Simulation summary

Crystal  Space group  System  Theory  Remark  Result
Nb3V2Cr  Cmmm  -  GGA-PBEsol  -  volume 15.0 Å³/atom
Y2In3Ga3N8  P3m1  -  Hartree-Fock  -  lowest optical phonon at the zone centre (negative if imaginary) 38.42 cm⁻¹
I3F  Cmc21  -  r²SCAN+D4  -  hole mass (harmonic mean over directions) 1.736 m_e
3R-MoSSe  R3m  at 2 GPa  rev-vdW-DF2  -  lowest optical phonon at the zone centre (negative if imaginary) 207.5 cm⁻¹
ScRhPt2  P4/mmm  -1% uniaxial strain along [100]  HSE  -  theoretical band gap 0.00 eV
MoSi2-type Ti2Pd  I4/mmm  -0.75% uniaxial strain along [100]  DFT-LDA  -  density of states within about 0.2 eV of the Fermi level 0.615 states/eV per atom; mean Fermi velocity 4.151 10⁵ m/s; energy relative to the unstrained cell 0.495 meV/atom; uniaxial stress, positive in tension -1.237 GPa
D1a MoNi4  -  -1.5% biaxial strain in the (001) plane  SevenNet-0 (machine-learned potential)  without LO-TO splitting  highest zone-center phonon frequency 255 cm-1
Ba6SSe3Te2  C2/m  -  GGA-PBEsol  -  static dielectric constant 14.9